Formula, Space group, Case, Theory, Lowest optical phonon at the zone centre (negative if imaginary) [cm⁻¹]
Zr2GeN, P63/mmc, -, SevenNet-l3i5 (machine-learned potential), 67.81
Cu8PdPt intermetallic, "P4/m, No. 83", -, PBEsol, 102.8
Zn2STe, "I-42d, No. 122", -, PET-OMAD-S (machine-learned potential), 63.64
BiSBr, "P3m1, No. 156", -, LDA, 85.38
MnCo5 intermetallic, "P-62m, No. 189", -, MEAM (force field), 148.5
BaInSb (barium indium antimonide), "P3m1, No. 156", -, PET-MAD-S 1.6 (machine-learned potential), 86.69
Zn4SeSPo2, "I-4, No. 82", "ε_[110] = +2%, uniaxial", r2SCAN, 52.95
Sb2Al2PAs3, R3m, -, PBEsol, -35.68